Mg2Cu on gallium arsenide (110)
functional: r²SCAN with HSE06 band edges
remark: this method failed its lab check
electron injection barrier: 0.71 eV
hole injection barrier: 0.52 eV

amorphous silica/4H-SiC(0001) stack, slab 3 of 3
functional: r²SCAN+rVV10
remark: not checked against measurements
film's static dielectric constant along the surface normal: 3.91